{"formula": "SrMn2Bi2", "sg": "P-3m1", "xc": "DFT-PBEsol", "remark": "not the ground state", "magnetic moment per atom [Bohr magnetons per atom]": 1.7}
{"formula": "VWS2Te2", "sg": "P3m1, No. 156", "case": "same cell size and shape as NbWS2Te2", "xc": "BEEF-vdW", "magnetic moment per atom [Bohr magnetons per atom]": 0.1}
{"formula": "Ru3CoNi2", "sg": "Pmmm, No. 47", "xc": "AM05", "magnetic moment per atom [Bohr magnetons per atom]": 0.2}
{"formula": "VPt5", "sg": "Cmmm, No. 65", "case": "same cell size and shape as TiPt5", "xc": "AM05", "magnetic moment per atom [Bohr magnetons per atom]": 0.1}
{"formula": "Sn3VS7Te", "sg": "P3m1, No. 156", "xc": "DFT (LDA)", "magnetic moment per atom [Bohr magnetons per atom]": 0.1}
{"formula": "CaFeOSe", "sg": "P21, No. 4", "xc": "DFT-r2SCAN", "magnetic moment per atom [Bohr magnetons per atom]": 0.0}
{"formula": "Fe3N2", "sg": "I4/mmm, No. 139", "case": "uniaxial strain ε = -0.75% along [100]", "xc": "PBEsol+SOC", "remark": "not the ground state", "magnetic moment per atom [Bohr magnetons per atom]": 0.0}
{"formula": "Heusler TiCo2Ge", "case": "same cell size and shape as TiCo2Si", "xc": "DFT-PBEsol", "magnetic moment per atom [Bohr magnetons per atom]": 0.5, "lab value": "unstrained TiCo2Ge (L2_1, Fm-3m): saturation moment per atom = 0.485 μB"}
{"formula": "TaVTi4Ga2", "sg": "I4/mmm", "case": "+2% biaxial strain in the (001) plane", "xc": "DFT (LDA)", "magnetic moment per atom [Bohr magnetons per atom]": 0.2}
{"formula": "AuCrO2", "sg": "P63/mmc, No. 194", "xc": "r²SCAN+SOC", "remark": "not the ground state", "magnetic moment per atom [Bohr magnetons per atom]": 0.7}
{"formula": "Ce3GaN", "sg": "Pm-3m", "xc": "PBEsol+SOC", "magnetic moment per atom [Bohr magnetons per atom]": 0.3}
{"formula": "D019 WCo3", "sg": "P63/mmc", "case": "-2% uniaxial strain along [0001]", "xc": "DFT-HSE06", "magnetic moment per atom [Bohr magnetons per atom]": 0.6}
{"formula": "NbNi", "sg": "P4/mmm, No. 123", "case": "same cell size and shape as VNi", "xc": "HISS", "magnetic moment per atom [Bohr magnetons per atom]": 0.2}
{"formula": "La2MnO4", "sg": "I4/mmm, No. 139", "xc": "DFT-PBEsol", "remark": "not the ground state", "magnetic moment per atom [Bohr magnetons per atom]": 0.5}
{"formula": "PrIrPt", "sg": "Imma, No. 74", "case": "uniaxial strain ε = -1% along [100]", "xc": "DFT (LDA)", "magnetic moment per atom [Bohr magnetons per atom]": 0.7}
{"formula": "LaFe2Ga2", "sg": "I4/mmm, No. 139", "xc": "optPBE-vdW", "magnetic moment per atom [Bohr magnetons per atom]": 0.7}